DFT results

formula & case & theory & remark & mean ICOHP of the intact back bonds to Ge, Si before the modification (surface Ge bonded to 1 H of the added atoms) [eV] & mean ICOHP of the intact back bonds to Ge, Si after the modification (surface Ge bonded to 1 H of the added atoms) [eV] \\
\hline
initially bare Si0.5Ge0.5(100), with buckled dimers (p(2×2)), after adsorbing 4.9 HF per nm² & cell area 1.23 nm² & r²SCAN+rVV10 & a rebuilt layer, which a real surface needn't reach; from a provisional projection; one random arrangement of the alloy & -4.79 & -5.22 \\